DFT results

With PBEsol, we obtain for hexagonal Ba$_{2}$AgAuP$_{2}$ (P$\bar{6}$m2) a near-Fermi-level density of states (DOS, window half-width ≈ 0.2 eV) of 0.088 states/eV per atom, a Voigt–Reuss–Hill shear modulus of 36.29 GPa, a Hill Young's modulus E$_{H}$ of 91.34 GPa, an elastic stiffness constant C$_{11}$ of 129.3 GPa, an elastic stiffness constant C$_{12}$ of 41.10 GPa and an elastic stiffness constant C$_{13}$ of 39.15 GPa.
With PBEsol, we obtain for CdZn3SeTe3 (R3m) an average electron effective mass of 0.08 m₀.
With PBEsol, we obtain for Au3Bi2CsKNa (R3m, rhombohedral) a longitudinal sound speed in the polycrystalline material of 2.076 km/s, a polycrystalline transverse sound velocity of 1.141 km/s and an elastic Debye temperature θ$_{D}$ of 121.9 K.
Calculations on monoclinic Cd$_{2}$GaAl$_{2}$ (P2/m) with r2SCAN yield a D$_{calc}$ of 5.887 g/cm3, a mean NN distance of 2.796 Å, a unit-cell parameter a of 4.837 Å, a lattice parameter b of 2.959 Å, a unit-cell edge length c of 7.272 Å and a conventional-cell β of 109.2 degrees.